First-principles data

Q: What does DFT (LDA) give for Ag3 Zr2 [I4/mmm] (remark: doubtful: it includes the strain energy of another functional's geometry)?
A: The heat of formation is -0.08 eV atom⁻¹.

Q: What does DFT (PBEsol) give for a (100)-oriented surface of Bi1 Ca2 Pd2 [C2/c] (thickness t = 19.4 Å)?
A: The specific surface energy is 0.86 J/m^2.